First-principles data

r²SCAN predicts that Co7Al2 (P-3m1) (spins ferromagnetic) has a density of states within about 0.4 eV of the Fermi level of 0.825 states/eV per atom, a spin polarisation near the Fermi level of -62.92 % and a largest spin moment on one atom of 2.062 μB.

PET-MAD-S 1.6 (machine-learned potential) predicts that rhombohedral Sc2Au2Cd3 (R-3m) (biaxially strained by -1.2% in the (0001) plane) has an energy relative to the unstrained cell of 3.095 meV/atom and a mean in-plane stress, positive in tension of -2.077 GPa.

GGA-PBEsol predicts that tetragonal Zr5Te4 (I4/m) (biaxially strained by +0.8% in the (001) plane) has a density of states within about 0.2 eV of the Fermi level of 0.617 states/eV per atom, an energy relative to the unstrained cell of 1.311 meV/atom and a mean in-plane stress, positive in tension of 1.010 GPa.

vdW-DF2 gives monoclinic Sn4Cd2S3Te3 (P2/m) an energy of formation of -0.39 eV/atom.

PBEsol+D3 predicts that rhombohedral In4BAs3Sb2 (R3m) (biaxially strained by +1% in the (11-20) plane) has a computed band gap of 0.00 eV.

r²SCAN gives cubic MnIrCoSn (F-43m) (+1% strain applied along the [110] axis) a computed band gap of 0.00 eV.

vdW-DF-C09 gives triclinic C10H8Br2Cl2N2Pd (P-1) (P = 1 GPa) a computed band gap of 2.37 eV.

PET-OMat-S (machine-learned potential) predicts that CrTi5MoN7 (R3m) has a shear modulus (Hill average) of 131.8 GPa, a Young's modulus (Hill average) of 340.7 GPa, an elastic constant C11 of 448.3 GPa, an elastic constant C12 of 168.2 GPa, an elastic constant C13 of 206.9 GPa and an elastic constant C33 of 402.1 GPa.